compound & space group & theory & result \\
\hline
Y₂VRh₃ & R3̄m & DFT (LDA) & density of states within about 0.4 eV of the Fermi level 0.650 states/eV per atom \\
Mn₂Pd₁₂BiSb & I4/mmm & DFT-PBEsol & density of states within about 0.4 eV of the Fermi level 0.668 states/eV per atom; spin polarisation near the Fermi level 11.14 %; largest spin moment on one atom 3.884 μB; energy of mixing from MnPd6Bi and MnPd6Sb in the P4/mmm structure 2.190 meV/atom \\